Q: What does DFT-HSE06 give for the (110) face of KCuH₂ in C2/m, monoclinic (4.2 Å thin film) (remark: doubtful: it includes the strain energy of another functional's geometry)?
A: The E_surf is 0.33 J/m2.

Q: What does DFT-r2SCAN give for the (112̄0) face of B₄P₃As in P3m1, trigonal (6.5 Å thin film)?
A: The E_surf is 1.55 J/m2.

Q: What does vdW-DF-C09 give for the (112̄0) face of AgCuZn₂ in R3̄m, rhombohedral (6.9 Å thin film) (remark: doubtful: it includes the strain energy of another functional's geometry)?
A: The E_surf is 1.75 J/m2.

Task: estimate the DFT (LDA) result for the (100) surface of ZnAlNO in Pca21 (5.5 Å film) (remark: doubtful: it includes the strain energy of another functional's geometry).
Answer: E_surf 1.54 J/m2